According to DFT-r2SCAN, Fe$_{7}$Co$_{16}$BeSn$_{7}$P [I4mm] has a net spin moment of 1.34 μB per atom. According to DFT-r2SCAN, nitinol (TiNi) [Imma] has a net spin moment of 0.00 μB per atom. According to vdW-DF3-opt2, CaSb$_{2}$Br$_{2}$ [P$\bar{3}$m1] has a net spin moment of 0.00 μB per atom. According to DFT-r2SCAN, ZnGa11N12 [P31m] has a net spin moment of 0.00 μB per atom.